First-principles data

According to DFT (LDA), a neutral Sn vacancy in La2SnI2 (P-3m1) (35-atom cell, from the pure elements) (remark: doubtful: it includes the strain energy of another functional's geometry) has a formation energy of 2.79 eV.
According to DFT-r2SCAN, the (010) face of LaYCo2 (Amm2) (4.0 Å thick film) (remark: doubtful) has a density of states within about 0.2 eV of the Fermi level of 0.674 states/eV per atom.
According to TASK, MgAgCu (P4/nmm) has a density of states within about 0.2 eV of the Fermi level of 0.271 states/eV per atom.
According to optB88-vdW, the Pb_In defect in D019 Ti3In (sublattice concentration 1/6) (remark: doubtful: it includes the strain energy of another functional's geometry) has a substitution energy of 0.21 eV.
At the DFT-r2SCAN level, the Ce_La defect in LaNiO2 (P4/mmm) (sublattice concentration 1/8) (remark: doubtful: it includes the strain energy of another functional's geometry) shows a substitution energy of 0.28 eV.
At the DFT-PBEsol level, the (110) surface of Hf2NiC (Cmcm) (6.5 Å film) shows a calculated band gap of 0.00 eV.
According to DFT-HSE06, the neutral In_Rh defect in IrRhIn2 (P4/mmm) (supercell of 32 atoms) has a density of states within about 0.4 eV of the Fermi level of 0.353 states/eV per atom.
According to DFT-HSE06, a neutral Ni interstitial in GdNiBi (F-43m) (24-atom cell) has a calculated gap between filled and empty levels of 0.000 eV.